## tetragonal CaPdGaGe2 (I4mm)
r²SCAN results
remark: metallic, and in good metals electrons carry most of the heat
K/G: 3.30
P-wave velocity VP: 4.32 km/s
transverse speed of sound: 2.01 km/s
mean acoustic wave velocity: 2.26 km/s
Debye temp.: 249 K
glass limit of κ_lat: 0.64 W/m·K

## rhombohedral Ni2Zn3 (R-3m)
r²SCAN results
remark: metallic, and in good metals electrons carry most of the heat
K/G: 2.80
P-wave velocity VP: 5.06 km/s
transverse speed of sound: 2.49 km/s
mean acoustic wave velocity: 2.79 km/s
Debye temp.: 363 K
glass limit of κ_lat: 1.1 W/m·K